Computed values

Zr6RuO (space group P-1, No. 2); DFT (r2SCAN); volume per atom: 19 Å³ per atom
LiRu7 (space group P-3m1, No. 164); DFT (r2SCAN); volume per atom: 14 Å³ per atom